Computed values

crystal; symmetry; case; method; remark; result
orthorhombic Lu₂Te₃ (lutetium telluride); Fddd; -; hybrid DFT (HSE06); -; calculated band gap 1.1 eV
rhombohedral MgAg₃In₃ intermetallic; R-3m; (0001) facet, slab: large; DFT (r2SCAN); -; "adsorption energy of OH by r2SCAN -0.10 eV; adsorption energy of OOH by r2SCAN 3.38 eV; adsorption energy of OH less that of OOH by r2SCAN -3.478 eV"
monoclinic Y₂IrGa₃ intermetallic; Cm; -; r2SCAN+rVV10; -; "density 8.23 g/cm³; energy above competing phases 41 meV/atom; cohesive energy 5.06 eV/atom; states at Fermi level 0.56 per eV per atom"
tetragonal NiAsO₄; I4₁md; -; hybrid DFT (HSE06); -; calculated band gap 1.3 eV
trigonal TlSbP₂O₈; P-3; -; DD-r2SCANH with spin-orbit coupling; -; excess of the least direct gap over the band gap by DD-r2SCANH 0.58 eV
TaTe3; Cmcm; (010) surface; vdW-DF-cx; -; surface energy 0.3 J/m²
monoclinic In₂Si₂O₇; C2/m; -; DFT (r2SCAN); -; formation energy -2.5 eV per atom
monoclinic PbS₃ (lead sulfide); P2₁/m; -; r2SCAN+rVV10; -; "shear modulus 12 GPa; Young's modulus 29 GPa"
orthorhombic SnCu₂TeSe₂; Imm2; -; DFT (r2SCAN); -; formation energy -0.3 eV per atom
CsNaSe; P4/nmm; -; TDDFT on the F centre (PBE0, in an embedded cluster); -; "mean energy of the F centre's absorption band by TDDFT 2.25 eV; photon energy of the lowest part of the F centre's band by TDDFT 2.15 eV; splitting of the F centre's band by TDDFT 0.14 eV"
PdGeTe4; P2/m; (111) surface; r2SCAN+rVV10; -; surface energy 0.5 J/m²
c-Zr3N4; I-43d; interstitial Zn; a hydrogen-like model (on r2SCAN's band mass); a hydrogen-like estimate; "defect's donor level, below the conduction-band bottom 0.00 eV; defect's deepest level, from the nearer band edge 0.01 eV"
Ti3NbIr2; Cmmm; -; DFT (r2SCAN); -; "surface energy of the lowest termination of the easiest face 2.12 J/m²; work function of the lowest termination of the easiest face 4.30 eV"
triclinic Tl₃GeTe₃(1-11) surface; P-1; -; r2SCAN+rVV10; -; surface energy 0.3 J/m²
tetragonal WMo₂O₆ (tungsten molybdenum oxide); P4₂/mnm; (210) facet; r2SCAN+U+rVV10; -; surface energy 1.8 J/m²
hexagonal SmPt₂Cu₃ intermetallic; P6/mmm; (30-31) facet; DFT (r2SCAN); -; surface energy 1.6 J/m²